First-principles data

Q: What does HSE03 give for a neutral lithium vacancy (6-fold site) in Li₄NI (space group R3̄m) (24-atom cell)?
A: The calculated energy separation between the highest filled and lowest empty states is 0.000 eV and the maximum site-projected spin moment is 0.397 μB.